strontium lead oxide Sr3PbO4 (Fmm2)
functional: hybrid DFT (HSE06)
formation enthalpy: -2.3 eV/atom

RbK2Li3Cu3P3O12 (P1)
functional: hybrid DFT (HSE06)
formation enthalpy: -2.0 eV/atom

vanadium tungsten oxide V2W2O11 (Pbam)
functional: DFT (r2SCAN)
formation enthalpy: -2.3 eV/atom

cobalt ruthenium silicide CoRu3Si4 (Im-3m)
functional: DFT (r2SCAN)
formation enthalpy: -0.5 eV/atom

potassium hexafluoromolybdate(III) (Ia-3)
functional: DFT (r2SCAN)
formation enthalpy: -2.9 eV/atom

CrMn11P23N (P1)
functional: DFT (r2SCAN)
formation enthalpy: -0.4 eV/atom

zinc beryllium oxide Zn3BeO4 (I-42m)
functional: DFT (r2SCAN)
formation enthalpy: -1.9 eV/atom

Pt7Au3Se20 (P2/m)
functional: r²SCAN+rVV10
formation enthalpy: -0.3 eV/atom

copper niobium oxide Cu3Nb4O11 (R-3c)
functional: DFT (r2SCAN)
formation enthalpy: -2.2 eV/atom

Na22Ge8Se7 (P-3)
functional: DFT (r2SCAN)
formation enthalpy: -0.8 eV/atom

LuGdSiO5 (P21/c)
functional: DFT (r2SCAN)
formation enthalpy: -3.6 eV/atom

nickel palladium aluminum silicide NiPd2AlSi2 (Pnma)
functional: DFT (r2SCAN)
formation enthalpy: -0.6 eV/atom

lithium gallium ditelluride (P3m1)
functional: r²SCAN+rVV10
formation enthalpy: -0.6 eV/atom

AlKOS (Cmce)
functional: r²SCAN+rVV10
formation enthalpy: -2.2 eV/atom

YInO3 (Pnma), no spin
functional: r²SCANh
formation enthalpy: -2.8 eV/atom

Li2CaTiO4 (I-42m)
functional: r²SCAN+U
formation enthalpy: -2.9 eV/atom